PBEsol on HSE06 geometries run on bixbyite indium(III) oxide, Zn-Si pair (Zn_In–Si_In), charge +1, spin 1/2, on the In site with 6 O at a mean 2.19 Å and the In site with 6 O at a mean 2.19 Å, about C1 symmetry, nucleus: In with 5 O at 2.09 to 2.19 Å, 4.31 Å from the atom with the most spin (remark: a lower, rearranged state exists) finished: C_Q(¹¹⁵In) = 268 MHz, Voronoi spin population of the atom = 0.000 electrons